Computed values

1. O diffusion along the coincidence interface of Cu(111) with β-Si3N4(0001), matched at 9:1 surface cells, rotated by 0°, Si3N4 strained by -0.3% and -0.3%: r2SCAN (remark: this method missed its lab check; an idealized interface) energy of O in the substitutional position above its ground-state configuration there 0.26 eV, ΔE(O_i) relative to the most stable O state there 0.00 eV
2. O diffusion in Mo (bulk): r2SCAN (remark: this method missed its lab check) energy of O in the substitutional position above its ground-state configuration there 0.33 eV
3. diffusion of O along the Ir(111)–β-Si₃N₄(0001) coincidence boundary, 25:3 coincidence cell, rotation angle 30°, Si₃N₄ strained by 3.2% and 3.2%: r2SCAN (remark: this method missed its lab check; an idealized interface) energy of O in the substitutional position above its ground-state configuration there 0.00 eV
4. O diffusion along the coincidence interface of Cu(111) with Al-terminated wurtzite AlN(0001), 13:9 coincidence cell, rotation angle 13.9°, AlN strained by -2.2% and -2.2%: r2SCAN (remark: this method missed its lab check; an idealized interface) energy of O in the substitutional position above its ground-state configuration there 0.62 eV, ΔE(O_i) relative to the most stable O state there 0.00 eV